According to r2SCAN with spin–orbit coupling, orthorhombic Mg2Au (space group Pnma) (r2SCAN structure, axes b < a < c) has a product ρλ of resistivity and mean free path (constant mean free path, along a) of 12.8 ×10⁻¹⁶ Ω m², a product ρλ of resistivity and mean free path (constant mean free path, along b) of 10.7 ×10⁻¹⁶ Ω m², a product ρλ of resistivity and mean free path (constant mean free path, along c) of 11.1 ×10⁻¹⁶ Ω m² and a product ρλ of resistivity and mean free path (constant mean free path, from the conductivity's mean over directions) of 11.5 ×10⁻¹⁶ Ω m².
According to rev-vdW-DF2, the surface reaction CHCCHCHC_ads → CCHCHC_ads + CH_ads at the Al-terminated (001) surface of θ-CuAl2 (remark: this method missed its lab check; the surface itself rearranges) has an activation barrier from the adsorbed reactant of 1.59 eV.
At the LC-ωPBE-D3(BJ)/SMD//B3LYP-D4 level, the aqueous oxidation of the Si-H bond of Si(SiH3)F2-H (a cluster model of silicon) by peracetic acid (3 further explicit waters, etchant at 1 mol/L, multistep oxidation) (remark: this method missed its lab check) shows a Gibbs energy of the reactant complex relative to the separated reactants (25 °C) of 25.2 kJ/mol, a Gibbs energy of the first transition state relative to the separated reactants (Si-O forms and H transfer, 25 °C) of 28.4 kJ/mol, a Gibbs energy of the intermediate relative to the separated reactants (adduct, 25 °C) of 30.5 kJ/mol, a Gibbs energy of the second transition state relative to the separated reactants (H-O forms, Si-H breaks, O-O breaks and H transfer, 25 °C) of 92.7 kJ/mol and a Gibbs energy of the product complex relative to the separated reactants (25 °C) of -443.8 kJ/mol.
At the LAK on r2SCAN geometries level, a Zn atom (bonded to 4 O at 1.97 to 2.02 Å) in amorphous mixed oxide of indium, gallium and zinc in the atomic proportions 1:4:1 (defect-free, quenched sample 2) (remark: such values missed their lab check; a learned potential made the glass) shows a quadrupole coupling C_Q of ⁶⁷Zn of 19.1 MHz.
At the DLPNO-CCSD(T)/CBS//B3LYP-D4 plus ωB97M-V/SMD solvation level, the aqueous cleavage of the Si-C bond of Si(OSiH3)3-CH3 (a cluster model of a low-k organosilicate) by F⁻ (3 further explicit waters, etchant at 1 mol/L, associative path) (remark: this method missed its lab check; B3LYP-D4 and ωB97M-V disagree, so the saddle may be misplaced) shows a Gibbs energy barrier at 25 °C (largest rise from the reactants or any minimum reached first) of 202.9 kJ/mol and a log10 of the Eyring rate per bond in s⁻¹ (25 °C, 1 mol/L of etchant) of -22.8.
According to PBEsol on HSE06 geometries, a nearest-neighbor C_N–V_N pair in orthorhombic Si2N2O (space group Cmc2_1) (charge -1, spin 1/2, about C1 symmetry, nucleus: Si with 1 O at 1.66 Å, 1 N at 1.75 Å and 1 C at 1.76 Å, 2.99 Å from the atom with the most spin) (remark: the isotropic part lacks core polarization) has an isotropic ²⁹Si hyperfine coupling a of -257 MHz and an axial ²⁹Si hyperfine coupling b (A∥ = a + 2b) of -16.2 MHz.
At the DFT-PBEsol level, the band of the scissor of SiH2 bonded to two Si (one mode per cell) at the reacting site before the step H* + H* → H2(g) (with both atoms from the first of two neighbouring top atoms that aren't dimerised (SiH-H and GeH-H); each site atom also has an outer H) on H-covered Si(001)-2×1 (2.4 nm² cell) (remark: not checked against measurements) shows an infrared intensity (per cell, field normal to the surface) of 12 km/mol.
According to DFT (LDA), rutile TiO2 with 3 Ti replaced by Si in a supercell of 8 formula units (one quasi-random cell, stress-free, space group C2/m, the ideal rutile cell's axes a ≤ b, single domain at 0 K and fixed strain) (remark: the same calculation in r2SCAN+rVV10 missed its lab check; functionals give different space groups; undoped rutile TiO2 comes out much too soft) has a permittivity between fields of ±1 MV/cm (along b) of 47.5, a polarization induced by 1 MV/cm (along b) of 4.12 μC/cm² and an energy density stored at 1 MV/cm (along b) of 2.05 J/cm³.
At the DFT-r2SCAN level, hcp Ru(0001) / 7 C atoms nm⁻² / hcp Ru(0001) (listed from the bottom up, close-packed rows parallel) (remark: this method missed its lab check; an idealized interface) shows a work of separation (at the weakest cut) of 4.66 J/m².
According to PBE0-D3(BJ)//ωB97X-D3(BJ), the gas-phase dissociative ionization e⁻ + Al(OH2) → Al + H2O⁺ + 2 e⁻ (remark: not checked against measurements; a structure keeps a stray imaginary mode; the neutral has a lower form) has a thermochemical threshold energy at 0 K of 12.77 eV.
At the transition-state theory on optB88-vdW//r2SCAN+rVV10 (no better than guessing on published processes) level, the initial uptake of tetrakis(ethylmethylamido)hafnium after the inhibitor bis(dimethylamino)dimethylsilane (100 Pa; a layer with a one-molecule gap in each cell wherever it stays) on pair of bare W(110) and, as its reference, amorphous SiO2 with 4.1 OH/nm² (precursor at 10 Pa) (remark: r2SCAN+rVV10 missed its lab check on sticking probabilities; first steps on ideal surfaces, not a film's selectivity; one patch of a glass that a learned potential made; the slab has a lower form; this approach missed its lab check on selectivity; uptake on SiO2 may be too high) shows a log10 of the uptake rate on W(110) over that on SiO2 (150 °C) of 0.0, a log10 of the uptake rate on W(110) over that on SiO2 (250 °C) of 0.0 and a log10 of the uptake rate on W(110) over that on SiO2 (350 °C) of 0.1.
At the HSE06 on r2SCAN+rVV10 geometries level, HfO2 in the monoclinic P21/c phase with cation-site fractions of 6.25% Gd and 6.25% Sc and a compensating O-site vacancy fraction of 3.12% (stress-free, one quasi-random Hf28Gd2Sc2O62 cell) (remark: not checked against measurements; 4f levels left out) shows a computed band gap (counting any defect levels) of 5.5 eV.
According to harmonic transition-state theory on optB88-vdW//rev-vdW-DF2, the reaction of adsorbed cyclo[C(C)CHCHCHCH] with adsorbed O to adsorbed cyclo[C(C)CCHCHCH] and OH on Ir(111) (remark: the same calculation in rev-vdW-DF2 missed its lab check on barriers) has a log10 of the forward rate constant in s⁻¹ (200 °C, per site at unit coverages) of -1.5, a log10 of the forward rate constant in s⁻¹ (300 °C, per site at unit coverages) of 1.3, a log10 of the forward rate constant in s⁻¹ (400 °C, per site at unit coverages) of 3.2 and a log10 of the backward rate constant in s⁻¹ (300 °C, per site at unit coverages) of 4.9.
At the r2SCAN+rVV10 level, a slab model of the tetragonal ZrO2 (101) surface (P42/nmc, free-standing, 3 cation layers) (indexed on a 3.6 × 3.6 × 5.2 Å cell, with 4 × (O replaced by 2 F) on each face per 45 Å² cell) (remark: not checked against measurements) shows an energy of the crystal that it was cut from relative to the bulk monoclinic (P21/c) phase of 60.9 meV per cation.
At the PBEsol on HSE06 geometries level, Co on In's site in bixbyite In2O3 (space group Ia-3) (charge 0, spin 2, on the In site with 6 O at a mean 2.18 Å, about S6 symmetry, nucleus: In with 6 O at 2.13 to 2.24 Å, 3.81 Å from the atom with the most spin, mean of 6 alike) shows a net spin on the atom (in its Voronoi cell) of 0.004 electrons.
According to DFT-r2SCAN, cubic In3S4 (space group Fd-3m) (r2SCAN structure) has a ballistic conductance per area (across the (001) plane) of 0.295 ×10¹⁵ S/m², a ballistic conductance per area (across the (110) plane) of 0.317 ×10¹⁵ S/m² and a ballistic conductance per area (across the (111) plane) of 0.326 ×10¹⁵ S/m².